Simulation summary

Task: estimate the r²SCAN result for trigonal PtHgS2 [P3m1].
Answer: conduction-band effective mass 0.35 m₀